Simulation summary

With AM05, we obtain for TiVCN (R3m) (at 7.5 gigapascals) a density of states within about 0.2 eV of the Fermi level of 0.395 states/eV per atom and a mean Fermi velocity of 4.521 10⁵ m/s.